r2SCAN meta-GGA predicts that the tetragonal strontium dicarbide(110) surface (space group I4/mmm, #139) (8.7 Å thick film) has a calculated direct band gap of 2.586 eV.
DFT (PBEsol) gives the orthorhombic YSc2N3(010) surface (space group Immm, #71) (4.6 Å thick film) a VBM depth below vacuum of 3.1 eV.
DFT (PBE) predicts that neutral V_Zn (site 3 of 5) in trigonal MgZn5O6 (space group P3m1, #156) (36-atom supercell) has an average outward breathing displacement of the defect's nearest neighbours of 0.277 Å and a maximum change in position of a host atom of 0.371 Å.
SevenNet-0 (machine-learned potential) predicts that monoclinic YScNb2O8 (space group P2, #3) has an elastic Debye temperature θD of 411.7 K.
DFT-LDA gives the orthorhombic AuCdSn8(010) surface (space group C222, #21) (5.9 Å thick film) a WF of 4.0 eV.
DFT (PBEsol) gives LiCuAl10O16 (space group P2/m) an effective mass of electrons of 0.38 m0.
vdW-DF-cx gives the (100) surface of BaNiS2 (space group P4/nmm) (10.8 Å film) (remark: doubtful: it includes the strain energy of another functional's geometry) a surface energy of 0.9 J m-2.
DFT (PBEsol) gives neutral V_Ag (site 2 of 4) in monoclinic Ag9In2Sn (space group P2/m, #10) (24-atom supercell) a near-Fermi-level density of states (DOS, window half-width ≈ 0.4 eV) of 0.319 states/eV per atom.
DFT (PBEsol) gives Ag_Ba in tetragonal Ba2NbZrO6 (space group P4/mmm, #123) (site fraction 1/8) a near-Fermi-level density of states (DOS, window half-width ≈ 0.4 eV) of 0.175 states/eV per atom.
HSE06 hybrid DFT gives Ti substituting for Sc (4-fold site) in ScAlO3 (space group Cm) (25% Ti) a calculated largest gap near EF of 3.044 eV, a calculated HOMO-LUMO energy gap ΔEHL of 2.284 eV, a M_tot per cell of 1 μB and a maximum spin magnetic moment on a single atom of 0.779 μB.
DFT-LDA gives a sheet of Sb2Se3 (space group Pnma) (2 layers) a reciprocal of the direction-averaged inverse hole effective mass of 0.729 m0.
DFT (PBEsol) gives a neutral Y vacancy in M'-YTaO4 (space group P2/c) (24-atom cell, from the pure elements) (remark: doubtful: it includes the strain energy of another functional's geometry) an energy of formation of 14.6 eV.
DFT (PBEsol) predicts that a neutral Sb-on-Se antisite in a sheet of Sb2SeTe2 (35-atom cell) (remark: doubtful: the moment doesn't fit the electron count, so bands are partly filled on this k-mesh) has a M_tot per cell of 0.811 μB and a maximum spin magnetic moment on a single atom of 0.042 μB.
DFT (PBE) gives monoclinic ordered CdSnAs0.5P1.5 (space group C2, #5) a bulk modulus B0 of 54 GPa.
PET-OMat-S (machine-learned potential) predicts that a neutral Si interstitial in Si3CSn2 (space group P3m1) (24-atom cell, from the pure elements) has an energy of formation of 2.5 eV.
DFT (PBEsol) gives orthorhombic ordered Sn0.5Si0.25Ge0.25O2 (space group Immm, #71) an ε(0) of 13.
PET-MAD-S 1.6+D3(BJ) (machine-learned potential) gives the (11-20) surface of In2AlAsSb2 (space group P3m1) (4.5 Å film) a surface energy of 0.6 J m-2.
HSE06 hybrid DFT gives a sheet of CrBr2Cl a calculated bandgap energy of 3.2 eV.
PET-OMAD-S (machine-learned potential) predicts that monoclinic Au6Ag (space group C2/m, #12) has a formation energy from the elements of 0.0 eV/atom.
DFT (PBE) predicts that the (100) surface of SnGeO4 (space group P-421m) (7.0 Å film) has a surface energy of 0.9 J m-2.
DFT-LDA gives tetragonal ordered Cs0.5K0.5HF2 (space group I422, #97) an average high-frequency dielectric constant of 2.139, an orientationally averaged refractive index in the long-wavelength limit of 1.463 and a birefringence Δn (ne − no) of -0.009.
DFT (PBEsol) gives neutral V_Si (site 4 of 10) in monoclinic GeSi5 (space group Cm, #8) (36-atom host supercell, Ge-rich regime) an energy of formation of 3.3 eV.
DFT (PBEsol) gives a neutral Bi interstitial in CaZnBiF (space group P4/nmm) (32-atom cell) a calculated HOMO-LUMO energy gap ΔEHL of 0.000 eV.
r2SCAN meta-GGA predicts that cubic ordered ScAuSn0.25Ge0.75 (space group P-43m, #215) has a transverse sound velocity vt of the polycrystalline aggregate of 2.334 km/s and an elastic Debye temperature θD of 282.4 K.